1. F6H8N2Ti (space group P-3m1): DD-PBE0 computed bandgap 10.04 eV
2. Al3As2Ga3N4 (space group P3m1), on the lattice of Ga3Al3N4P2: PBEsol (remark: doubtful) spectral reflectance at 589 nm 16.46 %, refractive index at a wavelength of 589 nm 2.290, extinction coefficient k at 589 nm 0.376
3. In3Pu (space group Pm-3m): PET-OMat-S (machine-learned potential) volume 25.4 Å^3/atom
4. O (space group I4/mmm), at 4 GPa: HSE06+D3(BJ) computed bandgap 0.00 eV